C on O's site with added H near the interface of amorphous Al2O3 on β-Ga2O3(-201) (3.4 Å from interface 1 on the β-Ga₂O₃ side) was studied in HSE (remark: one site in one model; shallow levels aren't counted; the passivant doesn't stay bonded at the defect; includes a wider rearrangement of the stack; a more oxidized form may be more stable), where its lowest-formation-energy charge state, E_F at VBM of β-Ga₂O₃ equals 5 e and its stable charge state q for E_F at conduction-band minimum of β-Ga₂O₃ equals -1 e.